Computed values

compound	symmetry	system	functional	remark	result
diamond-cubic germanium	Fd$\bar{3}$m	B hopping between interstitial positions, path: the lowest for long-range travel, charge +1	r2SCAN	a rival form or path lies close; this method missed its lab check	lowest eigenvalue of the saddle-point elastic dipole tensor relative to the orientation-averaged ground state (positive for lattice expansion) -2.1 eV; middle principal value of the elastic dipole difference between the transition state and the orientational average of the ground state, positive for expansion -2.1 eV; largest principal value of the saddle-point elastic dipole tensor relative to the orientationally averaged ground-state dipole tensor (positive for lattice expansion) 1.8 eV
monoclinic (P21/c) HfO2 with Y on 6.25% of the cation sites and Ta on 6.25% of the cation sites	-	clamped to the polar phase's (001) plane at +2% biaxial strain, in its own lowest orientation, one quasi-random Hf28Y2Ta2O64 cell	r2SCAN	not checked against measurements	tr(ε^S)/3 (static, relative) 18.4; out-of-plane static dielectric constant at constant strain, long and twofold axes lying in the film plane 21.0; orientationally averaged ε$_∞$ 4.56; smallest principal component of the clamped static dielectric tensor 15.2; intermediate principal component of the static permittivity tensor (clamped) 18.7; largest principal static relative permittivity ε^S 21.1
amorphous HfO2 with 6.7 OH per nm²	-	F atom (bonded to Hf of the surface; accepting an H bond from O) of reacted HF (split into F (on Hf) and H (on O)), coverage 0.84 per nm²	HSE06 ΔSCF on r2SCAN+rVV10 geometries	its lab check passed, but had no case like this; one small patch, and a learned potential made the glass; other products may be lower	F 1s core-electron binding energy (CEBE) from the adsorbate-free substrate's vacuum level on a scale anchored to one measured line 688.70 eV
low-density a-InGaZnO$_4$ (ρ = 5.53 g/cm³)	-	O atom (bonded to 2 In, 1 Ga and 1 Zn; 2.94 Å from the defect) at an O vacancy (charge 0; the missing O was bonded to 2 In and 2 Zn; nearest metals In at 1.6 Å, In at 1.9 Å, Zn at 2.4 Å, Zn at 3.1 Å and Ga at 3.6 Å)	r2SCAN	such values missed their lab check; a learned potential made the glass	¹⁷O NMR quadrupolar coupling parameter C_Q -3.37 MHz; electric-field-gradient (EFG) asymmetry η 0.20
freestanding 2H-phase WSe$_2$ monolayer with two neighboring Se vacancies in the same Se plane	-	-	dielectric-dependent range-separated hybrid r2SCAN	such values missed their lab check	ε(0/−) − E$_v$ 1.79 eV; E$_c$ − ε(0/−) 0.79 eV; Fermi-level position of the 0/-1 charge-state transition, with the vacuum level as zero -3.98 eV; ε(−/2−) − E$_v$ 2.60 eV; E$_c$ − ε(−/2−) -0.02 eV; Fermi-level position of the -1/-2 charge-state transition, with the vacuum level as zero -3.17 eV
AlIr	Pm$\bar{3}$m	freestanding 1.12 nm (111) film, 13 atomic layers, both faces Al-terminated	r2SCAN	-	Fermi-level DOS per atom 0.277 states/(eV atom)
Dy-doped wurtzite GaN with Dy on 25% of cation sites	-	stress-free, one quasi-random Ga36Dy12N48 cell	LDA	not checked against measurements	thickness-mode electromechanical coupling coefficient kt² 7.8 %
gaseous Hguan	-	name: N,N'-diisopropyl-N'',N''-dimethylguanidine	ωB97M-V//ωB97X-D3(BJ)	-	weight of N-centered 2p orbitals in the vertical-ionization hole orbital 77 %; weight of C-centered 2p orbitals in the vertical-ionization hole orbital 10 %; weight of H-centered 1s orbitals in the vertical-ionization hole orbital 9 %; RMS radius of the vertically ionized orbital 1.9 Å